Simulation summary

Ta$_2$NiPtSi$_2$ (P-4m2, no. 115) was studied in HSE06 hybrid DFT (remark: doubtful: it includes the strain energy of another functional's geometry), where its mixing energy relative to TaPtSi and TaNiSi in the F-43m structure equals -20.62 meV/atom. Within SCAN, Ta$_4$NiPt$_3$Si$_4$ (P-43m, no. 215) (remark: doubtful: it includes the strain energy of another functional's geometry) is found to have a mixing energy relative to TaPtSi and TaNiSi in the F-43m structure of -28.49 meV/atom.